Simulation summary

| formula | space group | theory | result | lab value |
|---|---|---|---|---|
| cristobalite-type BPO4 | - | GGA-PBEsol | G_H 59.66 GPa; E_VRH 132.5 GPa; second-order elastic constant C11 144.4 GPa; second-order elastic constant C12 -37.96 GPa; second-order elastic constant C13 43.67 GPa | - |
| LiF | Fm-3m | GGA-PBE | G_H 48.75 GPa; E_VRH 118.6 GPa; second-order elastic constant C11 116.3 GPa; second-order elastic constant C12 46.56 GPa; second-order elastic constant C44 61.05 GPa | shear modulus = 45 GPa, Young's modulus = 110 GPa, C11 = 113.97 GPa (NaCl type, single crystal, 298 K), C12 = 46 GPa (293 K), C44 = 63.5 GPa (293 K) |